Simulation summary

CdSnSbAs in Cc, 600 K by r²SCAN+rVV10 -> cubic anharmonic force as a percentage of the harmonic force at classical thermal displacements 27, four-phonon percentage of the total scattering rate of heat-carrying phonons 28, percentage of lattice thermal conductivity from wave-like tunnelling 5
BaRhIrO6 in P312 by r²SCAN -> average phonon frequency ⟨ω⟩ 350 cm⁻¹, θD (from mean phonon frequency) 672 K, largest phonon band gap 58 cm⁻¹, vibrational energy at 0 K 65.1 meV per atom, cV(298 K) 0.324 J/g·K
Cs2CeBr4Cl2 in C2/m by r²SCAN+rVV10 (remark: without LO-TO splitting) -> ω_max(Γ) 271 cm⁻¹
BGO (Bi4Ge3O12), electrons as charge carriers by r²SCAN + SOC -> Seebeck coefficient at 300 K and a carrier concentration of 1e+18 cm⁻³ -678 μV/K, Seebeck coefficient at 300 K and a carrier concentration of 1e+19 cm⁻³ -480 μV/K, Seebeck coefficient at 300 K and a carrier concentration of 1e+20 cm⁻³ -280 μV/K, Seebeck coefficient at 300 K and a carrier concentration of 1e+21 cm⁻³ -80 μV/K
Na3VO4·3H2O in R3 by r²SCAN -> stiffness matrix element C15 8.0 GPa
Ni2Co(PO4)2 in P21 by r²SCAN+U -> vibrational Helmholtz energy A_vib at 50 K 87 meV per atom, vibrational Helmholtz energy A_vib at 100 K 86 meV per atom, vibrational Helmholtz energy A_vib at 200 K 79 meV per atom, vibrational Helmholtz energy A_vib at 298 K 66 meV per atom, vibrational Helmholtz energy A_vib at 600 K -7 meV per atom, vibrational Helmholtz energy A_vib at 1000 K -155 meV per atom
InHf3F15 in R-3c, 300 K by r²SCAN -> lattice thermal conductivity (κl) along [100] 2.6 W/mK, b-axis lattice thermal conductivity 2.6 W/mK, lattice thermal conductivity κl in the c direction 3.5 W/mK
Ag5ScF8 in C2 by r²SCAN -> spontaneous polarization Ps 5.5 μC/cm², barrier height for polarisation switching, upper bound 29.2 meV per atom, upper bound on the polar well depth -13.0 meV per atom, upper limit on the intrinsic ferroelectric switching field Esw 176 MV/cm, total-energy difference E(nonpolar reference) − E(polar) -9.6 meV per atom
quadruple perovskite LaCu3Fe4O12 by r²SCAN+U (remark: without LO-TO splitting) -> ω_max(Γ) 589 cm⁻¹
AgZn3GaS5 in P1, positive charge carriers (holes) by r²SCAN + SOC -> Seebeck coefficient at 300 K and a carrier concentration of 1e+18 cm⁻³ 587 μV/K, Seebeck coefficient at 300 K and a carrier concentration of 1e+19 cm⁻³ 390 μV/K, Seebeck coefficient at 300 K and a carrier concentration of 1e+20 cm⁻³ 207 μV/K, Seebeck coefficient at 300 K and a carrier concentration of 1e+21 cm⁻³ 73 μV/K
Na2SnTeO6 in P-31c by r²SCAN -> ion-clamped dielectric constant 3.07, lattice contribution to the permittivity ε_latt 5.05, refraction index 1.75, Δn 0.202, sub-bandgap reflectance 0.075, optical polarizability 12.9 Å³ per formula unit
HfTeSe in C2/m, at 600 K by r²SCAN+rVV10 -> lattice component of thermal conductivity (κl) 2.7 W/mK, kL (no isotope scattering) 2.7 W/mK, lattice thermal conductivity including grain-boundary scattering (100 nm grains) 1.9 W/mK, lattice thermal diffusivity 1.8 mm²/s, CV/V 1.45 MJ/(m³ K), anharmonic phonon line width in % of frequency (heat-capacity-weighted average) 3.0
Sr2PO3N in Pnma, positive charge carriers (holes) by HSE06 + SOC -> Seebeck coefficient at 600 K and a carrier concentration of 1e+18 cm⁻³ 709 μV/K, Seebeck coefficient at 600 K and a carrier concentration of 1e+19 cm⁻³ 510 μV/K, Seebeck coefficient at 600 K and a carrier concentration of 1e+20 cm⁻³ 312 μV/K, Seebeck coefficient at 600 K and a carrier concentration of 1e+21 cm⁻³ 116 μV/K
KLiN2H4S2O6 in P21 by r²SCAN -> largest thin-film piezoelectric coefficient e31,f 0.17 C/m2, highest figure of merit for piezoelectric energy harvesting 0.65 GPa
HgAl2S4 in Fd-3m by r²SCAN -> rms atomic displacement of mercury per Cartesian direction at 0 K 0.039 angstrom, rms atomic displacement of aluminum per Cartesian direction at 0 K 0.053 angstrom, rms atomic displacement of sulfur per Cartesian direction at 0 K 0.049 angstrom
Al5Sb3Te3 in Pmm2, positive charge carriers (holes) by HSE06 + SOC -> maximum PF/τ at 300 K 5.5 ×10¹⁰ W/(m K² s), maximum PF/τ at 600 K 11 ×10¹⁰ W/(m K² s), maximum PF/τ at 900 K 16 ×10¹⁰ W/(m K² s)